When single Hf atom on freestanding monolayer 1H-WSe₂ with one W and three adjacent Se atoms removed from the upper face is calculated with r²SCAN+rVV10 (remark: not checked against measurements; the atom falls into the opening, which then holds it; a hop in from further out wasn't calculated; leaving the opening costs more), the barrier to pass through the sheet from where it lands (from above) is 0.00 eV and the barrier to pass through the sheet from where it lands (from below) is 0.00 eV. When single Sc atom on free-standing monolayer 1H-MoSe₂ with one Se of the top layer substituted by O is calculated with RPBE on r²SCAN+rVV10 geometries (remark: not checked against measurements; a trap on the path costs more to leave; from below, a trap on the path costs more to leave), the barrier to pass through the sheet from where it lands (from above) is 2.34 eV and the barrier to pass through the sheet from where it lands (from below) is 1.11 eV. When one Sc atom on free-standing monolayer 1T-HfSe2 with two Se vacancies, one in each face and as close as they can be is calculated with HSE06+rVV10 on r²SCAN+rVV10 geometries (remark: not checked against measurements; may not be converged; the empty opening is metastable), the barrier to pass through the sheet from where it lands is 1.40 eV. We ran r²SCAN+rVV10 on one Pb atom on free-standing monolayer 1T-PtSe2 with one Pt vacancy (remark: not checked against measurements; the atom pulls one of the sheet's from its place; leaving the opening costs more) and found that its barrier to pass through the sheet from where it lands (from above) is 1.09 eV and its barrier to pass through the sheet from where it lands (from below) is 1.14 eV. When single Ca atom on S-deficient freestanding monolayer 1T-HfS₂, one S atom removed from the top surface is calculated with r²SCAN+rVV10 (remark: not checked against measurements; assumes that the spin changes freely), the barrier to pass through the sheet from where it lands (from above) is 3.15 eV and the barrier to pass through the sheet from where it lands (from below) is 2.81 eV. When one Cl atom on free-standing monolayer 1H-WS2 with two S vacancies, one in each face and as close as they can be is calculated with HSE06-D3(BJ) on r²SCAN+rVV10 geometries (remark: r2SCAN+rVV10 missed the one such barrier measured; bonds of the sheet break open; the atom probably desorbs more easily than it passes; partly strain, at r2SCAN+rVV10's lattice constant), the barrier to pass through the sheet from where it lands is 3.78 eV. When Ta adatom on freestanding 1H-MoS₂ (monolayer, ε = 2% biaxial tension) with one S vacancy on each side, nearest to each other is calculated with RPBE on r²SCAN+rVV10 geometries (remark: not checked against measurements; leaving the opening costs more), the barrier to pass through the sheet from where it lands is 2.75 eV. We ran RPBE on r²SCAN+rVV10 geometries on one V atom on a substrate-free GaS single layer with an isolated S vacancy in the uppermost S plane (remark: not checked against measurements; a trap on the path costs more to leave; from below, a trap on the path costs more to leave) and found that its barrier to pass through the sheet from where it lands (from above) is 1.56 eV and its barrier to pass through the sheet from where it lands (from below) is 0.86 eV. We ran HSE06-D3(BJ) on r²SCAN+rVV10 geometries on one N atom on free-standing monolayer h-BN with a six-atom hole (one ring) whose 6 rim atoms each carry one H (remark: r2SCAN+rVV10 missed the one such barrier measured; the atom probably desorbs more easily than it passes; assumes that the spin changes freely; changing places with one of the sheet's atoms may be far easier; partly strain, at r2SCAN+rVV10's lattice constant) and found that its barrier to pass through the sheet from where it lands is 1.24 eV. When single Re atom on S-deficient freestanding monolayer 1T-ZrS₂, one S atom removed from the top surface is calculated with RPBE on r²SCAN+rVV10 geometries (remark: not checked against measurements; a trap on the path costs more to leave), the barrier to pass through the sheet from where it lands (from above) is 1.30 eV and the barrier to pass through the sheet from where it lands (from below) is 1.97 eV. When one Sr atom on a free-standing trigonal-prismatic (1H) NbS₂ monolayer missing one S atom from its upper face is calculated with RPBE on rev-vdW-DF2 geometries (remark: not checked against measurements), the barrier to pass through the sheet from where it lands (from above) is 4.83 eV and the barrier to pass through the sheet from where it lands (from below) is 4.93 eV. We ran RPBE on r²SCAN+rVV10 geometries on one Ca atom on free-standing monolayer 1H-MoTe2 with one Te vacancy in the upper face (remark: not checked against measurements; assumes that the spin changes freely) and found that its barrier to pass through the sheet from where it lands (from above) is 3.94 eV and its barrier to pass through the sheet from where it lands (from below) is 2.02 eV. When isolated Cs atom on free-standing monolayer 1H-MoS₂ containing a tilt grain boundary of misorientation angle 21.8° made of 5- and 7-membered rings with S-S homoelemental bonds is calculated with HSE06+rVV10 on r²SCAN+rVV10 geometries (remark: not checked against measurements), the barrier to pass through the sheet from where it lands is 9.78 eV. When one Zr atom on a free-standing 1H-MoSe₂ sheet missing one complete MoSe_6 trigonal prism is calculated with RPBE on r²SCAN+rVV10 geometries (remark: not checked against measurements; the empty opening is metastable; a trap on the path costs more to leave; leaving the opening costs more), the barrier to pass through the sheet from where it lands is 0.00 eV. We ran r²SCAN+rVV10 on one Cl atom on free-standing monolayer 1H-WSe2 with two Se vacancies, one in each face and as close as they can be (remark: r2SCAN+rVV10 missed the one such barrier measured; bonds of the sheet break open) and found that its barrier to pass through the sheet from where it lands is 3.21 eV, its energy relative to the free atom (at the transition state for passing through) is -0.04 eV, its energy relative to ½ Cl2 (at the transition state for passing through) is 1.25 eV and its energy relative to an adatom on the pristine sheet (at the transition state for passing through) is 0.92 eV. When V adatom on free-standing 1L 1H-WSe₂ with a WSe6 nanopore (one W and all six Se bonded to it absent) is calculated with rev-vdW-DF2 on r²SCAN+rVV10 geometries (remark: not checked against measurements; the empty opening is metastable; leaving the opening costs more), the barrier to pass through the sheet from where it lands is 0.88 eV.